DFT results

Crystal; Symmetry; Case; Theory; Calculated surface electronic gap [eV]
antifluorite rubidium oxide; Fm-3m, No. 225; (110) surface, Rb2O-terminated, with Rb2O beneath; r2SCAN+rVV10; 1.23
Ba2Sn3O8; C2/m; (31-1) surface, ending in O over O and Sn; r2SCAN meta-GGA; 2.85
LaCuTeSe; P21/c; (112) surface, ending in La2CuTeSe over Se; r2SCAN+rVV10; 0.67
BeHg2Te3; Cmc2_1, No. 36; (100) surface, Hg-terminated, with Te beneath; r2SCAN+rVV10; 0.81